| Formula | Space group | System | Theory | Result |
|---|---|---|---|---|
| MnNi6O7 | R-3m, No. 166 | transition: Néel | r2SCAN+U fit to orders | Néel temperature in the mean-field approximation from a fit to the energies of magnetic configurations 445 K; Curie–Weiss temperature Θ_CW from exchange parameters fitted to magnetic orderings -428 K; spin-wave bandwidth from exchange constants fitted to magnetic orderings 126 meV; spin-wave speed c from a spin model fitted to the energies of magnetic orderings 32.1 km/s |
| CrCl | P4/nmm | transition: Néel | r2SCAN+U fit to orders, mean field | Néel temperature in the mean-field approximation from a fit to the energies of magnetic configurations 1088 K |
| AlFeO8Sb2 | P2/m, No. 10 | transition: Néel | r2SCAN+U fit to orders | Néel temperature in the mean-field approximation from a fit to the energies of magnetic configurations 65 K; Curie–Weiss temperature Θ_CW from exchange parameters fitted to magnetic orderings -74 K; spin-wave bandwidth from exchange constants fitted to magnetic orderings 7 meV; spin-wave speed c from a spin model fitted to the energies of magnetic orderings 3.3 km/s |
| Cl6FeMn2 | P4_2/mnm, No. 136 | transition: Néel | r2SCAN+U fit to orders, mean field | Néel temperature in the mean-field approximation from a fit to the energies of magnetic configurations 122 K |